Simulation summary

r²SCAN+rVV10 run on clean monoclinic HfO2(-111) slab, C atom (bonded to 3 H and N; C-N 1.46 Å) of intact adsorbed Hf(NMe2)4, adsorbed at a surface density of 0.76 × 10¹⁴ per cm² finished: shortest C–H bond length = 1.10 Å, distance from C to its farthest bonded H neighbor = 1.11 Å, vertical distance above the highest heavy atom of the adsorbate-free surface = 1.2 Å
r²SCAN+rVV10 run on SiO2 (amorphous, dried, strained and exposed Si, free OH: 1.4/nm²), C atom (in C11H13Hf; bonded to 3 H and Hf) of reacted HfCp2Me2 (split into C11H13Hf (on O) and CH3 (on Si)), adsorbed at a surface density of 0.69 × 10¹⁴ per cm² (remark: one small patch, and a learned potential made the glass; the surface is metastable, as it has a lower form; other products may be lower) finished: shortest C–H bond length = 1.09 Å, distance from C to its farthest bonded H neighbor = 1.10 Å, carbon–hafnium bond length = 2.25 Å, vertical distance above the highest heavy atom of the adsorbate-free surface = 2.9 Å